First-principles data

formula	functional	result
V(100) deposited on MgMoN₂(0001), lattice match 3	r²SCAN+rVV10	minimum interfacial distance 2.79 Å; interface dipole barrier 0.475 eV
YB₁₂(111) deposited on ZnSiO₃(100)	r²SCAN+rVV10	minimum interfacial distance 1.43 Å
TiN(100) deposited on BaSe₃(100)	r²SCAN+rVV10	minimum interfacial distance 2.57 Å; interface dipole barrier -1.38 eV
MoC(101̄0) deposited on MgSe₂(100)	r²SCAN+rVV10	minimum interfacial distance 1.93 Å; interface dipole barrier 0.608 eV
PrB₆(111) deposited on YPO₄(110)	r²SCAN+rVV10	minimum interfacial distance 1.72 Å; interface dipole barrier 0.337 eV
Co₂FeAl(111) deposited on cubic HfO₂(111)	r²SCAN+rVV10	minimum interfacial distance 1.93 Å
Pm-3m Ba3SnO(111) on P63/mmc BN(0001)	r²SCAN+rVV10	minimum interfacial distance 1.50 Å; interface dipole barrier -0.817 eV
Al(100) deposited on ScF₃(100)	r²SCAN+rVV10	minimum interfacial distance 1.78 Å; interface dipole barrier -0.275 eV
BAs(110) deposited on Y₃Al₅O₁₂(110)	r²SCAN+rVV10	minimum interfacial distance 1.41 Å
TiAl₃(112) deposited on AlSb(110)	r²SCAN+rVV10	minimum interfacial distance 2.68 Å; interface dipole barrier -0.110 eV
Pd₄S(001) deposited on RbCaF₃(100)	r²SCAN+rVV10	minimum interfacial distance 2.21 Å; interface dipole barrier 1.53 eV
PtCoO₂(011̄2) deposited on Cu₂ZnSiS₄(010)	r²SCAN+rVV10	minimum interfacial distance 2.31 Å; interface dipole barrier 0.347 eV
Sc₃InN(100) deposited on Si₂CN₄(100)	r²SCAN+rVV10	minimum interfacial distance 2.18 Å; interface dipole barrier -0.982 eV
Pd₅B₂(100) deposited on AlGaN₂(100) [wurtzite (11-20)]	r²SCAN+rVV10	minimum interfacial distance 1.45 Å; interface dipole barrier 0.297 eV
MgB₂(101̄1) deposited on BaSnO₃(100)	r²SCAN+rVV10	minimum interfacial distance 1.38 Å; interface dipole barrier 0.0469 eV
TiSi(110) deposited on TiO₂(101) (I4₁/amd)	r²SCAN+rVV10	minimum interfacial distance 1.78 Å; interface dipole barrier -0.979 eV